Relaxed structures from a DFT study of In on Ga's site at the P core of the 30° Shockley partial in GaP (F-43m)

They can include metastable forms and reference structures, such as a clean host or a free molecule. Learned potentials proposed many of the starting structures, and made any amorphous part.

The defect in the dipole's cell (Ga287InP288), relaxed in r2SCAN:
576
Lattice="20.6184 -18.908 0.9328 19.5518 18.908 -0.8187 0 0 15.4207" pbc="T T T"
P 12.015 9.047 -0.344
Ga 27.621 9.827 -0.276
P 16.536 5.896 -0.174
Ga 25.441 6.671 -0.196
P 18.74 9.033 -0.156
P 25.411 9.028 -0.201
Ga 14.261 9.825 -0.223
Ga 20.968 9.813 -0.151
P 14.286 12.19 -0.198
P 21.073 2.742 -0.065
Ga 16.613 3.539 -0.115
Ga 23.289 3.53 -0.09
P 23.223 5.888 -0.144
Ga 18.767 6.674 -0.143
P 20.967 12.173 -0.117
Ga 16.529 12.97 -0.126
Ga 23.187 12.955 -0.145
P 23.206 15.313 -0.074
Ga 21.181 0.384 0.046
P 16.592 15.331 -0.043
Ga 18.832 16.132 -0.018
P 12.481 -0.467 0.132
Ga 14.63 0.393 0.054
Ga 25.827 -2.744 0.23
Ga 12.5 -2.827 0.273
P 30.426 -3.445 0.387
Ga 10.315 -6.061 0.452
Ga 30.408 -5.83 0.478
P 10.346 -3.746 0.459
P 8.069 -6.74 0.571
Ga 5.858 -2.803 0.683
Ga 32.694 -2.699 0.825
P 5.892 -0.428 0.806
Ga 3.749 0.421 0.922
P 39.642 -0.407 1.058
Ga 37.438 0.395 1.117
P 4.03 2.773 1.139
P 32.868 -0.354 1.227
Ga 6.287 3.55 1.19
P 6.38 5.913 1.311
Ga 33.164 3.603 1.44
P 11.046 2.653 1.527
P 33.2 5.952 1.476
Ga 8.629 6.7 1.482
P 9.205 -0.598 1.619
P 30.953 2.886 1.608
Ga 28.759 6.728 1.61
P 28.743 9.074 1.631
Ga 10.895 9.871 1.555
Ga 13.237 3.53 1.72
P 13.163 5.894 1.66
P 26.56 5.901 1.723
Ga 15.403 6.679 1.739
P 15.388 9.042 1.718
Ga 24.301 9.81 1.736
P 17.728 2.746 1.842
P 24.407 2.747 1.84
Ga 26.616 3.539 1.776
P 19.885 5.888 1.793
Ga 22.109 6.67 1.784
P 22.08 9.029 1.773
Ga 17.624 9.821 1.769
P 17.637 12.183 1.804
P 24.294 12.167 1.765
Ga 19.868 12.968 1.821
P 28.887 -0.39 1.882
Ga 24.535 0.388 1.937
Ga 19.952 3.53 1.851
P 19.917 15.33 1.902
Ga 22.144 16.128 1.884
P 15.651 -0.402 2.036
P 22.323 -0.404 1.974
Ga 11.316 0.348 1.98
Ga 17.862 0.391 1.993
P 18.007 -16.144 2.119
Ga 20.228 -15.344 2.086
P 20.234 -3.545 2.108
Ga 15.778 -2.76 2.135
Ga 22.458 -2.76 2.11
P 20.294 -12.984 2.162
Ga 15.863 -12.184 2.221
Ga 22.525 -12.197 2.171
P 15.868 -9.828 2.245
P 22.549 -9.834 2.201
Ga 18.088 -9.045 2.203
Ga 24.784 -9.05 2.243
P 18.067 -6.687 2.188
P 24.778 -6.688 2.219
Ga 20.291 -5.903 2.172
P 13.575 -3.567 2.224
P 26.973 -3.532 2.198
Ga 29.205 -2.707 2.239
Ga 30.94 0.628 2.241
Ga 13.614 -5.926 2.264
Ga 27.013 -5.892 2.288
Ga 9.188 -2.888 2.309
P 29.273 -9.836 2.38
Ga 11.419 -9.077 2.371
P 11.405 -6.727 2.4
P 31.534 -6.658 2.441
Ga 6.957 -5.962 2.512
P 6.972 -3.61 2.562
Ga 7.171 0.362 2.622
Ga 33.788 -5.906 2.651
P 33.84 -3.545 2.734
Ga 36.105 -2.776 2.826
P 2.731 -0.41 2.86
Ga 0.533 0.402 2.916
P 36.338 -0.417 3.027
Ga 34.145 0.363 3.124
P 7.359 2.673 3.11
P 34.247 2.754 3.325
Ga 32.097 6.72 3.424
In 9.767 3.432 3.518
Ga 29.886 3.696 3.547
P 9.773 5.968 3.454
P 29.858 6.019 3.539
P 12.027 9.071 3.512
Ga 12.03 6.7 3.56
Ga 14.268 9.843 3.633
Ga 27.633 9.832 3.577
P 14.354 2.742 3.706
P 27.727 2.757 3.697
P 16.529 5.889 3.683
P 23.23 5.89 3.709
Ga 18.763 6.671 3.713
Ga 25.447 6.681 3.656
P 18.741 9.032 3.699
P 25.417 9.039 3.653
Ga 20.97 9.816 3.705
P 14.283 12.206 3.66
P 20.979 12.179 3.737
Ga 16.525 12.976 3.734
Ga 23.203 12.965 3.71
Ga 27.802 0.375 3.826
P 21.077 2.744 3.787
Ga 16.592 3.529 3.75
Ga 23.291 3.531 3.762
P 16.577 15.336 3.822
P 23.253 15.329 3.781
Ga 18.815 16.132 3.842
P 19.004 -0.402 3.912
P 25.605 -0.403 3.904
Ga 14.476 0.39 3.935
Ga 21.211 0.387 3.892
P 21.325 -16.138 4.009
Ga 23.561 -15.34 4.019
Ga 19.115 -2.76 4.027
P 12.233 -0.422 4.043
Ga 16.901 -15.349 4.064
P 16.961 -12.985 4.132
P 23.638 -12.98 4.103
Ga 19.182 -12.196 4.098
P 19.199 -9.833 4.127
Ga 21.427 -9.049 4.125
P 21.411 -6.689 4.108
Ga 16.954 -5.908 4.117
Ga 23.642 -5.907 4.132
P 16.902 -3.55 4.058
P 23.587 -3.548 4.06
Ga 12.441 -2.776 4.138
Ga 25.817 -2.753 4.093
Ga 25.88 -12.196 4.165
P 25.915 -9.829 4.185
Ga 14.759 -9.054 4.184
P 14.739 -6.7 4.176
P 28.17 -6.658 4.242
P 30.441 -3.441 4.238
P 12.546 -9.845 4.267
Ga 28.156 -9.035 4.291
Ga 10.261 -5.903 4.315
Ga 30.413 -5.828 4.333
P 10.221 -3.511 4.327
P 8.061 -6.721 4.426
Ga 5.931 -2.801 4.541
P 6.178 -0.437 4.641
Ga 32.732 -2.731 4.668
Ga 31.01 0.625 4.722
Ga 3.935 0.392 4.753
P 39.579 -0.408 4.931
Ga 37.378 0.398 5.001
P 4.059 2.757 5.01
P 33.06 -0.411 5.073
Ga 6.305 3.531 5.066
P 6.392 5.9 5.158
Ga 33.185 3.608 5.276
P 33.208 5.956 5.332
P 30.988 2.87 5.425
Ga 8.633 6.7 5.359
Ga 10.895 9.871 5.415
P 13.153 5.879 5.519
Ga 28.754 6.736 5.489
P 28.742 9.08 5.494
P 11.022 2.63 5.625
Ga 13.237 3.51 5.625
Ga 26.607 3.543 5.612
P 19.887 5.888 5.647
P 26.555 5.905 5.578
Ga 15.396 6.671 5.595
Ga 22.111 6.668 5.636
P 15.385 9.036 5.571
P 22.079 9.026 5.628
Ga 17.623 9.817 5.624
Ga 24.299 9.805 5.592
P 24.289 12.161 5.626
P 29.065 -0.339 5.728
P 17.733 2.747 5.695
P 24.4 2.747 5.696
Ga 19.955 3.53 5.704
P 17.64 12.179 5.655
Ga 19.87 12.968 5.672
P 19.924 15.329 5.747
Ga 22.15 16.133 5.725
P 15.673 -0.407 5.833
P 22.301 -0.406 5.845
Ga 17.878 0.391 5.814
Ga 24.504 0.388 5.818
Ga 20.218 -15.342 5.946
P 17.994 -16.141 5.979
P 20.29 -12.981 6.019
Ga 22.52 -12.19 6.029
P 18.066 -6.686 6.048
Ga 20.289 -5.904 6.03
P 13.577 -3.571 6.046
P 20.23 -3.546 5.969
Ga 15.78 -2.765 5.974
Ga 22.453 -2.762 5.969
Ga 15.868 -12.181 6.075
P 15.87 -9.825 6.104
P 22.55 -9.828 6.056
Ga 18.089 -9.044 6.06
Ga 24.787 -9.044 6.102
P 24.785 -6.68 6.074
Ga 13.618 -5.929 6.103
Ga 27.023 -5.879 6.143
P 26.995 -3.514 6.051
Ga 29.234 -2.675 6.087
Ga 11.203 0.325 6.077
Ga 11.419 -9.08 6.194
P 11.407 -6.732 6.191
P 29.273 -9.836 6.254
P 31.531 -6.658 6.3
Ga 6.952 -5.977 6.38
Ga 9.159 -2.894 6.379
Ga 33.783 -5.904 6.518
P 6.951 -3.631 6.458
P 33.827 -3.542 6.614
Ga 36.088 -2.765 6.694
P 2.76 -0.404 6.652
Ga 0.557 0.403 6.725
Ga 7.089 0.407 6.683
P 36.268 -0.401 6.925
Ga 34.058 0.421 7.047
P 7.465 2.738 7.001
P 9.161 -0.604 7.068
P 34.234 2.786 7.192
P 9.766 5.85 7.314
Ga 32.089 6.726 7.278
Ga 9.764 3.464 7.386
Ga 29.893 3.592 7.382
P 29.873 5.95 7.384
Ga 12.011 6.669 7.417
P 12.015 9.048 7.367
Ga 27.621 9.826 7.435
P 27.709 2.774 7.542
P 16.537 5.897 7.537
Ga 25.441 6.671 7.514
P 25.411 9.028 7.51
Ga 14.261 9.825 7.487
P 14.286 12.191 7.513
Ga 27.879 0.421 7.619
P 14.399 2.74 7.577
P 21.072 2.742 7.645
Ga 16.617 3.541 7.611
Ga 23.289 3.529 7.619
P 23.223 5.888 7.566
Ga 18.768 6.676 7.568
P 18.741 9.034 7.555
Ga 20.969 9.815 7.56
P 20.97 12.175 7.594
Ga 16.529 12.97 7.585
Ga 23.19 12.957 7.566
P 23.213 15.317 7.639
P 25.665 -0.391 7.73
P 16.592 15.331 7.668
Ga 18.832 16.132 7.693
P 18.967 -0.401 7.775
Ga 14.638 0.392 7.771
Ga 21.181 0.384 7.756
P 21.328 -16.139 7.86
Ga 16.901 -15.345 7.927
Ga 23.561 -15.342 7.872
P 16.886 -3.545 7.916
P 23.597 -3.542 7.913
Ga 19.102 -2.758 7.883
Ga 25.827 -2.744 7.94
P 12.489 -0.464 7.878
P 16.961 -12.982 7.99
P 23.64 -12.982 7.951
Ga 19.182 -12.195 7.956
Ga 25.886 -12.207 8.015
P 19.202 -9.833 7.982
P 25.915 -9.836 8.039
Ga 14.748 -9.051 8.04
Ga 21.429 -9.047 7.981
P 14.724 -6.693 8.033
P 21.416 -6.687 7.963
Ga 16.943 -5.905 7.973
Ga 23.647 -5.902 7.986
Ga 12.501 -2.826 7.999
P 12.527 -9.826 8.122
P 28.165 -6.658 8.102
P 30.426 -3.445 8.099
Ga 28.153 -9.032 8.154
Ga 10.317 -6.064 8.163
Ga 30.408 -5.83 8.192
P 10.348 -3.75 8.171
P 8.07 -6.741 8.282
Ga 5.865 -2.792 8.399
Ga 32.694 -2.7 8.537
P 5.909 -0.413 8.531
Ga 3.76 0.423 8.637
P 39.641 -0.408 8.77
Ga 37.437 0.395 8.828
P 32.868 -0.354 8.938
P 4.058 2.772 8.863
Ga 6.329 3.542 8.922
P 6.384 5.905 9.025
Ga 33.162 3.603 9.15
P 33.199 5.952 9.186
Ga 8.639 6.665 9.209
P 9.216 -0.607 9.331
P 30.951 2.886 9.318
Ga 28.759 6.727 9.32
P 28.744 9.073 9.342
Ga 10.893 9.862 9.269
P 10.992 2.694 9.358
P 13.163 5.892 9.37
P 26.56 5.901 9.433
Ga 15.403 6.678 9.45
P 15.386 9.04 9.428
Ga 24.302 9.81 9.447
P 24.408 2.747 9.549
Ga 13.22 3.531 9.452
Ga 26.617 3.539 9.486
P 19.887 5.888 9.504
Ga 22.111 6.671 9.494
P 22.081 9.029 9.484
Ga 17.623 9.82 9.48
P 17.637 12.182 9.514
P 24.295 12.168 9.476
Ga 19.868 12.968 9.532
P 28.886 -0.39 9.593
Ga 24.536 0.389 9.647
P 17.736 2.745 9.559
Ga 19.957 3.53 9.564
P 19.918 15.33 9.612
Ga 22.144 16.129 9.594
P 22.324 -0.404 9.684
Ga 11.307 0.367 9.715
Ga 17.868 0.39 9.706
P 18.005 -16.144 9.832
Ga 20.225 -15.344 9.801
P 20.234 -3.545 9.818
Ga 15.782 -2.763 9.847
Ga 22.458 -2.76 9.82
P 15.658 -0.404 9.751
P 20.294 -12.983 9.874
Ga 15.862 -12.184 9.93
Ga 22.524 -12.196 9.884
P 22.548 -9.834 9.912
Ga 18.088 -9.046 9.912
P 18.068 -6.687 9.897
P 24.777 -6.688 9.93
Ga 20.291 -5.903 9.881
P 13.579 -3.573 9.941
P 26.972 -3.531 9.91
Ga 29.205 -2.707 9.95
P 15.868 -9.829 9.954
Ga 24.783 -9.051 9.955
Ga 13.616 -5.93 9.977
Ga 27.011 -5.89 10.002
Ga 9.192 -2.895 10.022
Ga 30.94 0.628 9.951
P 29.278 -9.861 10.101
Ga 11.419 -9.079 10.082
P 11.406 -6.729 10.111
P 31.533 -6.665 10.153
Ga 6.958 -5.963 10.222
P 6.975 -3.611 10.273
Ga 7.215 0.39 10.34
Ga 33.785 -5.911 10.362
P 33.838 -3.549 10.445
Ga 36.103 -2.778 10.536
P 2.732 -0.409 10.569
Ga 0.534 0.403 10.626
P 36.336 -0.419 10.737
Ga 34.143 0.362 10.835
P 7.499 2.71 10.839
P 34.244 2.753 11.036
Ga 32.096 6.719 11.135
Ga 9.78 3.445 11.196
P 9.773 5.836 11.169
P 29.858 6.018 11.249
P 12.014 9.043 11.223
Ga 29.886 3.695 11.258
Ga 12.012 6.664 11.273
Ga 14.257 9.827 11.344
Ga 27.633 9.831 11.287
P 14.357 2.74 11.418
P 27.727 2.757 11.407
P 16.53 5.888 11.393
P 23.231 5.891 11.419
Ga 18.763 6.671 11.424
Ga 25.448 6.681 11.366
P 18.741 9.032 11.409
P 25.418 9.039 11.364
Ga 20.97 9.817 11.415
P 14.278 12.195 11.37
P 20.98 12.18 11.447
Ga 16.52 12.97 11.444
Ga 23.205 12.968 11.42
Ga 27.801 0.375 11.536
P 21.083 2.743 11.498
Ga 16.594 3.529 11.462
Ga 23.295 3.531 11.472
P 16.574 15.331 11.532
P 23.257 15.333 11.49
P 19.009 -0.404 11.624
P 25.604 -0.402 11.614
Ga 14.478 0.389 11.647
Ga 21.215 0.387 11.603
Ga 18.812 16.129 11.552
P 21.33 -16.138 11.719
Ga 23.569 -15.34 11.729
Ga 19.118 -2.761 11.738
Ga 16.898 -15.349 11.775
P 16.96 -12.985 11.842
P 23.639 -12.98 11.813
Ga 19.18 -12.195 11.808
P 19.197 -9.833 11.837
Ga 21.425 -9.048 11.835
P 21.41 -6.688 11.818
Ga 16.956 -5.91 11.827
Ga 23.641 -5.906 11.842
P 16.906 -3.552 11.769
P 23.587 -3.548 11.77
Ga 25.815 -2.751 11.803
P 12.235 -0.423 11.757
Ga 25.882 -12.199 11.876
P 25.914 -9.831 11.895
Ga 14.761 -9.058 11.894
P 14.743 -6.705 11.886
P 30.44 -3.443 11.949
Ga 12.443 -2.778 11.851
P 12.547 -9.847 11.978
Ga 28.158 -9.042 12.002
P 28.17 -6.664 11.952
Ga 10.262 -5.905 12.027
Ga 30.412 -5.831 12.043
P 10.224 -3.514 12.04
P 8.063 -6.722 12.136
Ga 5.935 -2.791 12.247
P 6.185 -0.423 12.341
Ga 32.731 -2.733 12.379
Ga 31.009 0.624 12.432
Ga 3.938 0.396 12.458
P 39.576 -0.409 12.639
Ga 37.376 0.397 12.71
P 4.085 2.76 12.707
P 33.059 -0.413 12.783
Ga 6.343 3.532 12.763
P 6.393 5.9 12.869
Ga 33.184 3.608 12.987
P 33.207 5.955 13.043
P 30.988 2.87 13.136
Ga 8.642 6.666 13.057
Ga 10.893 9.864 13.123
P 10.945 2.669 13.205
P 13.15 5.875 13.23
Ga 28.754 6.735 13.2
P 28.742 9.079 13.205
Ga 13.197 3.506 13.311
Ga 26.608 3.544 13.323
P 26.556 5.905 13.289
Ga 15.394 6.668 13.305
Ga 22.112 6.669 13.346
P 15.383 9.032 13.281
P 22.079 9.027 13.338
Ga 17.621 9.815 13.333
Ga 24.3 9.806 13.302
P 24.289 12.161 13.336
P 29.065 -0.339 13.438
P 17.74 2.745 13.401
P 24.401 2.748 13.407
Ga 19.96 3.53 13.412
P 19.888 5.888 13.357
P 17.638 12.177 13.365
Ga 19.869 12.967 13.382
Ga 22.148 16.133 13.432
P 15.676 -0.409 13.543
Ga 17.88 0.389 13.524
Ga 24.504 0.389 13.529
P 19.922 15.329 13.456
P 22.302 -0.406 13.556
P 17.992 -16.142 13.687
Ga 20.215 -15.341 13.652
P 20.289 -12.98 13.728
Ga 22.519 -12.188 13.737
Ga 20.289 -5.904 13.741
P 20.231 -3.546 13.681
Ga 15.783 -2.767 13.684
Ga 22.454 -2.762 13.68
Ga 15.868 -12.182 13.786
P 15.87 -9.827 13.816
P 22.548 -9.827 13.765
Ga 18.089 -9.045 13.771
Ga 24.785 -9.042 13.809
P 18.066 -6.687 13.759
P 24.784 -6.679 13.783
Ga 13.62 -5.935 13.812
Ga 27.022 -5.878 13.85
P 13.582 -3.579 13.751
P 26.994 -3.513 13.759
Ga 29.234 -2.675 13.797
Ga 11.176 0.361 13.76
Ga 11.419 -9.081 13.905
P 11.408 -6.733 13.902
P 29.279 -9.861 13.953
P 31.53 -6.664 14.009
Ga 6.952 -5.976 14.088
Ga 9.158 -2.889 14.089
Ga 33.781 -5.908 14.227
P 6.951 -3.629 14.164
P 33.826 -3.545 14.324
Ga 36.087 -2.766 14.403
P 2.757 -0.403 14.355
Ga 0.554 0.403 14.431
Ga 7.081 0.408 14.392
P 36.268 -0.403 14.634
P 7.455 2.738 14.716
P 9.154 -0.596 14.776
Ga 34.058 0.421 14.757
P 34.235 2.785 14.902
Ga 9.755 3.465 15.035
P 9.764 5.851 15.027
Ga 32.089 6.726 14.989
Ga 29.893 3.592 15.093
P 29.873 5.95 15.095
Ga 12.009 6.669 15.128
Ga 27.879 0.421 15.33
P 14.395 2.74 15.258
P 27.71 2.774 15.253
P 25.666 -0.391 15.441
P 18.967 -0.401 15.486
P 21.328 -16.139 15.56
Ga 16.901 -15.345 15.637
Ga 23.561 -15.34 15.564
P 16.886 -3.545 15.627
P 23.597 -3.542 15.624
Ga 19.102 -2.758 15.594
P 16.961 -12.982 15.701
P 23.64 -12.98 15.657
Ga 19.182 -12.195 15.666
Ga 25.884 -12.203 15.722
P 19.202 -9.833 15.693
P 25.914 -9.833 15.746
Ga 21.429 -9.047 15.692
P 14.725 -6.694 15.745
P 21.416 -6.687 15.674
Ga 16.943 -5.905 15.684
Ga 23.647 -5.902 15.696
P 12.527 -9.826 15.833
Ga 14.748 -9.052 15.751
Ga 28.153 -9.033 15.848
P 28.165 -6.658 15.804
